Q: What does WC give for RuIrNi (I4mm)?
A: The density of states within about 0.2 eV of the Fermi level is 1.315 states/eV per atom and the mean Fermi velocity is 3.623 10⁵ m/s.

Q: What does PBE+U give for Co4V2O9 (P-3c1)?
A: The lattice constant a is 5.091 Å and the lattice constant c is 13.78 Å.